Computed values

HfZrTiN3 (P3m1), +2.25% biaxial strain in the (0001) plane, other dimensions held; AM05; calculated band gap 0.00 eV
W2SSeTe2 (P3m1); TPSS; calculated band gap 0.50 eV